Computed values

According to r2SCAN meta-GGA, tetragonal Al₃PdRh₂ (space group P4/mmm, No. 123) has a states at the Fermi level of 0.31 per eV per atom.